crystal	space group	method	heat of formation [eV per atom]
hexagonal Pb3La5Se	P6_3/mcm	r2SCAN meta-GGA	-1.17
trigonal AlMnVC	P-3m1	r2SCAN meta-GGA	-0.40
K3MnO3	P21/c	r2SCAN+U	-1.71
monoclinic Ga3Au8Sr3	C2/m	r2SCAN meta-GGA	-0.62